First-principles data

reaction of adsorbed Al(CH3CH(CH2)CH3)3 with adsorbed TiF4 to form adsorbed Al(CH3CH(CH2)CH3)3F and TiF3 on the Al-terminated (110) surface of γ-TiAl by rev-vdW-DF2 (remark: a lower path, on which other bonds change too, may exist; a much lower path may exist; further bonds break past the saddle) → Ti–F distance in the transition state, breaking bond 2.33 Å, Al-F bond length in the transition state (forming bond) 2.57 Å, imaginary frequency of the transition state (magnitude, rigid slab) 72 cm^-1, net atomic Bader charges summed over the adsorbate in the transition state -1.86 e, ZPE correction to Ea,fwd -0.03 eV
elementary step Ti(HF)NF* → TiNF* + HF* on TiN(100) with mixed N/Ti termination by rev-vdW-DF2 (remark: freeing the products takes more than this barrier; a reactant or product has no intact minimum) → Ti–F distance in the transition state, breaking bond 3.52 Å, imaginary frequency of the transition state (magnitude, rigid slab) 34 cm^-1, net atomic Bader charges summed over the adsorbate in the transition state -0.50 e, ZPE correction to Ea,fwd 0.01 eV
the reaction TiF* → Ti* + F* on Si-terminated C49-TiSi2(021) (axes a < c < b) by rev-vdW-DF2 → Ti–F distance in the transition state, breaking bond 2.92 Å, imaginary frequency of the transition state (magnitude, rigid slab) 81 cm^-1, net atomic Bader charges summed over the adsorbate in the transition state 0.10 e, ZPE correction to Ea,fwd -0.01 eV
Al(CH3CH(CH2)CH3)3* + TiF4* → Al(CH3CH(CH2)CH3)3F* + TiF3* on the Al-terminated Al3Ti(110) surface by rev-vdW-DF2 (remark: the saddle is only one stage's, and another may be higher; DFT didn't follow the whole path) → Ti–F distance in the transition state, breaking bond 4.64 Å, Al-F bond length in the transition state (forming bond) 1.79 Å, imaginary frequency of the transition state (magnitude, rigid slab) 50 cm^-1, net atomic Bader charges summed over the adsorbate in the transition state -2.28 e, ZPE correction to Ea,fwd -0.07 eV